Computed values

[Meep, on r2SCAN with the gap of G0W0@r2SCAN] InGaN2 (Pna21, No. 33), gap: G0W0, wavelength: 193, period: 100, width: 30, height: 150: wire grid's extinction ratio at 193 nm = 37.0 dB, wire grid's transmittance at 193 nm = 24 %
[Meep, on r2SCAN with the gap of HSE06] ThCN (C2/m, No. 12): wire grid's extinction ratio at 193 nm = 29.0 dB, wire grid's transmittance at 193 nm = 27 %
[Meep, on r2SCAN with the gap of HSE06] Sn3WO6 (P-1): wire grid's extinction ratio at 193 nm = 37.3 dB, wire grid's transmittance at 193 nm = 27 %
[Meep, on r2SCAN+U with the gap of HSE06] Ni2Nb3SbO12 (Cmm2): wire grid's extinction ratio at 193 nm = 35.3 dB, wire grid's transmittance at 193 nm = 28 %